BaCdBiH (space group P4/nmm) by r2SCAN meta-GGA => cell parameter a 4.748 Å, cell length c 9.408 Å, ρ 7.199 g/cm³, average nearest-neighbor distance ⟨dNN⟩ 2.866 Å, avg. distance from Ba to its 4 NNs 2.705 Å